First-principles data

Crystal; Space group; Case; Theory; Cell volume per atom [A^3/atom]
tetragonal B5N4P; I-4; -; r²SCAN; 7.0
tetragonal Ge2NiRuSr; I-4m2; under biaxial strain of +3% in the (001) plane; GGA-PBEsol; 18.4